We ran HSE06 on r2SCAN geometries on an O atom (bonded to 2 In and 1 Zn; 3.06 Å from the defect) at an O vacancy with one H 2.5 Å away (charge -1; as H on metal; the missing O was bonded to 3 In and 1 Zn; the metals nearest to the vacant site are In at 1.6 Å, In at 1.8 Å, Zn at 2.7 Å, In at 2.7 Å and In at 3.3 Å) in amorphous In-Ga-Zn-O (In:Ga:Zn = 5:1:3) (remark: such values missed their lab check; a learned potential made the glass; metals trap two of the electrons, and in HSE06 such forms are almost never as stable as charge +1) and found that its ¹⁷O quadrupole coupling constant (C_Q) is 4.72 MHz.

When an O atom (bonded to 4 Zn; 3.86 Å from the defect) at an O vacancy (charge 0; the missing O was bonded to 1 Ga and 3 Zn; nearest metals Zn at 1.5 Å, Zn at 1.6 Å, Zn at 1.6 Å, Ga at 2.6 Å and Zn at 3.2 Å) in amorphous ternary oxide containing gallium and zinc in a mole ratio of 1 to 5 is calculated with HSE06 on r2SCAN geometries (remark: such values missed their lab check; a learned potential made the glass), the ¹⁷O quadrupole coupling constant (C_Q) is 3.57 MHz.

When an O atom (bonded to 3 Ga; 2.99 Å from the defect) (the higher in coupling of 2 such) at interstitial H (charge -1; as H on metal; nearest metals Ga at 1.6 Å, Zn at 1.9 Å, Ga at 3.0 Å, Ga at 3.2 Å and Ga at 3.2 Å) in amorphous ternary oxide containing gallium and zinc in a mole ratio of 5 to 1 is calculated with LAK on r2SCAN geometries (remark: such values missed their lab check; a learned potential made the glass; usually not the lowest form at this charge), the ¹⁷O quadrupole coupling constant (C_Q) is 4.20 MHz.

When an O atom (bonded to 2 In, 1 Ga and 1 Zn; 3.25 Å from the defect) at an O vacancy (charge 0; the missing O was bonded to 1 In, 2 Ga and 1 Zn; nearest metals Ga at 1.6 Å, Ga at 1.6 Å, In at 2.2 Å, Zn at 2.4 Å and In at 3.7 Å) in amorphous In-Ga-Zn oxide (In:Ga:Zn = 2:1:1) is calculated with r2SCAN meta-GGA (remark: such values missed their lab check; a learned potential made the glass), the ¹⁷O quadrupole coupling constant (C_Q) is -1.94 MHz and the EFG tensor asymmetry is 0.41.

When an O atom (bonded to 3 In; 3.23 Å from the defect) at interstitial H (charge +1; as a hydroxyl; nearest metals Ga at 2.4 Å, Zn at 2.5 Å, In at 2.6 Å, In at 3.1 Å and Zn at 3.1 Å) in melt-quenched amorphous InGaZnO₄ (quench rate 3 K/ps) is calculated with HSE06 on r2SCAN geometries (remark: such values missed their lab check; a learned potential made the glass), the ¹⁷O quadrupole coupling constant (C_Q) is 4.90 MHz.

We ran LAK on r2SCAN geometries on an O atom (neighbours Ga at 1.87 Å (which has 5 O), In at 2.17 Å (5 O), In at 2.21 Å (6 O), In at 2.30 Å (5 O); 2.55 Å from the defect) at an O vacancy holding two H (charge 0; as two H on metals; the missing O was bonded to 3 In and 1 Ga; nearest metals In at 2.1 Å, Ga at 2.2 Å, In at 2.3 Å, In at 2.4 Å and In at 3.3 Å) in amorphous ternary oxide containing indium and gallium in a mole ratio of 3 to 1 (remark: such values missed their lab check; a learned potential made the glass) and found that its ¹⁷O quadrupole coupling constant (C_Q) is -2.18 MHz and its EFG tensor asymmetry is 0.66.

When an O atom (bonded to 1 Ga and 3 Zn; 3.12 Å from the defect) at an O vacancy holding two H (charge 0; as two H on metals; the missing O was bonded to 1 Ga and 3 Zn; nearest metals Ga at 1.8 Å, Zn at 2.1 Å, Zn at 2.2 Å, Zn at 3.1 Å and Zn at 3.2 Å) in amorphous ternary oxide containing gallium and zinc in a mole ratio of 1 to 2 is calculated with HSE06 on r2SCAN geometries (remark: such values missed their lab check; a learned potential made the glass; includes a lasting rearrangement of the glass; the sign means little, as η is near 1), the ¹⁷O quadrupole coupling constant (C_Q) is -2.03 MHz.

We ran HSE06 on r2SCAN geometries on an O atom (bonded to 4 Zn; 3.73 Å from the defect) at interstitial H (charge -1; as H on metal; nearest metals Zn at 1.6 Å, Zn at 1.6 Å, Zn at 2.6 Å, Zn at 2.7 Å and Zn at 2.9 Å) in amorphous ternary oxide containing indium and zinc in a mole ratio of 1 to 5 (remark: such values missed their lab check; a learned potential made the glass; the structure isn't a minimum in HSE06; usually not the lowest form at this charge; includes a lasting rearrangement of the glass) and found that its ¹⁷O quadrupole coupling constant (C_Q) is 2.56 MHz.

When an O atom (bonded to 3 In; 2.58 Å from the defect) at an O vacancy with one H 3.1 Å away (charge -1; as H on metal; the missing O was bonded to 3 In; the metals nearest to the vacant site are In at 1.5 Å, In at 2.1 Å, In at 2.4 Å, Zn at 2.4 Å and In at 3.6 Å) in amorphous ternary oxide containing indium and zinc in a mole ratio of 2 to 1 is calculated with r2SCAN meta-GGA (remark: such values missed their lab check; a learned potential made the glass; it may ionize in a larger cell; metals trap two of the electrons, and in HSE06 such forms are almost never as stable as charge +1; includes a lasting rearrangement of the glass), the ¹⁷O quadrupole coupling constant (C_Q) is 4.63 MHz and the EFG tensor asymmetry is 0.20.

When an O atom (bonded to 2 In and 1 Ga at 1.81 to 2.17 Å) in amorphous In-Ga oxide (In:Ga = 1:1) (defect-free, quenched sample 5) is calculated with LAK on r2SCAN geometries (remark: such values missed their lab check; a learned potential made the glass), the ¹⁷O quadrupole coupling constant (C_Q) is 4.62 MHz.

We ran r2SCAN with semicore states on an O atom (bonded to 1 In and 2 Ga at 1.83 to 2.09 Å) (the 2nd highest in coupling of 3 such) in amorphous ternary oxide containing indium and gallium in a mole ratio of 1 to 2 (undefected host, quenched structure no. 6) (remark: such values missed their lab check; a learned potential made the glass) and found that its ¹⁷O quadrupole coupling constant (C_Q) is 5.50 MHz.

When an O atom (bonded to 3 In and 1 Zn; 3.91 Å from the defect) at an O vacancy holding one H (charge +1; as H on metal; the missing O was bonded to 1 In, 1 Ga and 2 Zn; nearest metals Ga at 1.9 Å, Zn at 2.3 Å, In at 2.5 Å, Zn at 2.6 Å and Ga at 3.2 Å) in amorphous In-Ga-Zn-O (In:Ga:Zn = 3:2:1) is calculated with HSE06 on r2SCAN geometries (remark: such values missed their lab check; a learned potential made the glass; includes a lasting rearrangement of the glass), the ¹⁷O quadrupole coupling constant (C_Q) is -3.72 MHz.